NbSe2H in #160 was studied in r2SCAN+D3(BJ), where its shear modulus (VRH average) equals 34.73 GPa, its E_Hill equals 85.83 GPa, its c11 equals 205.5 GPa, its c12 equals 59.74 GPa, its c13 equals 10.97 GPa and its c33 equals 47.66 GPa.
BaPd2Ga in #194 was studied in PET-OMat-S (machine-learned potential), where its shear modulus (VRH average) equals 19.99 GPa, its E_Hill equals 52.97 GPa, its c11 equals 101.8 GPa, its c12 equals 51.39 GPa, its c13 equals 24.71 GPa and its c33 equals 68.06 GPa.
Within DFT (PBEsol), KGeF2Cl in #11 is found to have a shear modulus (VRH average) of 5.77 GPa, an E_Hill of 14.78 GPa, a ν (Hill average) of 0.281, a longitudinal acoustic velocity (polycrystalline average) of 2.583 km s⁻¹ and a transverse sound velocity v_t of the polycrystalline aggregate of 1.425 km s⁻¹.
Within PET-MAD-S 1.6 (machine-learned potential), Pt8Si in #139 is found to have a shear modulus (VRH average) of 23.58 GPa, an E_Hill of 68.32 GPa, a c11 of 262.7 GPa, a c12 of 178.9 GPa, a c13 of 221.1 GPa and a c33 of 239.8 GPa.